r²SCAN+rVV10 shifted to the HSE06 gap run on hexagonal Mo3Se2S4 (space group P-6m2) finished: computed optical absorption onset relative to Eg = 0.70 eV, photon energy hν at the 10 per micron onset of direct absorption = 2.14 eV, α_direct at λ = 589 nm = 8.7 per μm, ideal solar cell efficiency for a 0.5 μm thick absorber with direct absorption only = 15.1 %
r²SCAN+rVV10 shifted to the HSE06 gap run on Tl2SiS3 (space group C2/m) finished: computed optical absorption onset relative to Eg = 0.12 eV, photon energy hν at the 10 per micron onset of direct absorption = 3.09 eV, α_direct at λ = 589 nm = 0.00 per μm, ideal solar cell efficiency for a 0.5 μm thick absorber with direct absorption only = 9.6 %
r²SCAN shifted to the HSE06 gap run on orthorhombic NaBa2Cu3O6 (space group Fmmm) finished: computed optical absorption onset relative to Eg = 0.10 eV, photon energy hν at the 10 per micron onset of direct absorption = 2.33 eV, α_direct at λ = 589 nm = 0.60 per μm, ideal solar cell efficiency for a 0.5 μm thick absorber with direct absorption only = 13.6 %
r²SCAN+rVV10 shifted to the HSE06 gap run on tetragonal Cs3Sn2Br5Cl2 (space group I4/mmm) finished: computed optical absorption onset relative to Eg = 0.00 eV, photon energy hν at the 10 per micron onset of direct absorption = 2.07 eV, α_direct at λ = 589 nm = 12 per μm, ideal solar cell efficiency for a 0.5 μm thick absorber with direct absorption only = 33.0 %